DFT results

We ran r²SCAN on Ag1 Ga9 Y2 (P4/mmm) and found that its reflectance (450 nm) is 75 %, its reflectance (550 nm) is 73 %, its reflectance (633 nm) is 72 % and its reflectance (650 nm) is 72 %. When Cu5S4 (I-42m) is calculated with r²SCAN, the wavelength (dip in reflectance) is 550 nm and the reflectance (dip in reflectance) is 3 %. We ran r²SCAN on In1 Pd2 Pt1 (Pmmn) and found that its permittivity at 633 nm (ε1) is -7.8 and its permittivity at 633 nm (ε2) is 18. When SrMg2CoGa (P4/mmm) is calculated with r²SCAN, the unscreened plasma energy of free electrons is 1.94 eV, the least unscreened plasma energy over polarisations is 1.83 eV, the lowest plasmon is 11.63 eV, the sunlight absorbed by an opaque piece is 51 %, the daylight through a 10 nm film is 29 % and the width of hyperbolic range is 0.00 eV. When Ag2 F5 Rh1 (Cmcm) is calculated with r²SCAN, the nearest neighbours (Rh–F) is 1.96 Å and the nearest neighbours (Ag–F) is 2.29 Å. When TiTa2Ir (Ama2) is calculated with r²SCAN, the interband ε2 (0.5 eV) is 83, the interband ε2 (0.75 eV) is 51, the interband ε2 (1 eV) is 43, the interband ε2 (1.25 eV) is 36, the interband ε2 (1.5 eV) is 40 and the interband ε2 (2 eV) is 38. When Co2 Cr1 Ni6 (Fmmm) is calculated with r²SCAN, the site moments (Cr) is -2.62 μB and the site moments (Co) is 1.90 μB. We ran r²SCAN shifted to the HSE06 gap on Na3 Sc3 Se8 Zr1 (R-3m) and found that its calculated onset above band gap is 0.17 eV, its onset of direct absorption at 10 per μm is 2.68 eV, its direct absorption at 589 nm is 1.6 per μm and its efficiency of an ideal solar cell 0.5 μm thick by direct absorption is 20.8 %.